Computed values

Q: What does GGA-PBEsol give for a sheet of In4Ga2Se5S (-1.5% biaxial strain in its plane)?
A: The mean distance to the closest neighbouring atom is 2.497 Å, the thickness between the outermost atoms is 5.386 Å, the d<sub>min</sub>(In–first shell) is 2.517 Å and the longest center-to-vertex distance in the In coordination polyhedron is 2.757 Å.